Computed values

clean (100)-oriented TiN surface, surface Ti atom (bonded to 5 N, and to O of the adsorbate; 0.1 Å above the adsorbate-free surface's top heavy atom; one of 2 alike) beside intact adsorbed O2, adsorption density 0.86 nm⁻² by r²SCAN on r²SCAN+rVV10 geometries -> Bader charge on Ti in the ground state 1.97 e, Bader charge on Ti in the core-hole state, including the charge of the hole 1.60 e
clean C54 TiSi$_{2}$(001) surface, surface Ti atom (bonded to 8 Si, and to N of the adsorbate; 0.1 Å below the adsorbate-free surface's top heavy atom) beside reacted NO (split into N (on Si and Ti) and O (on Si and Ti)), adsorption density 0.64 nm⁻² by r²SCAN on r²SCAN+rVV10 geometries (remark: the thin slab distorts; the surface is metastable, as it has a lower form; other products may be lower) -> Bader charge on Ti in the ground state 1.25 e, Bader charge on Ti in the core-hole state, including the charge of the hole 0.85 e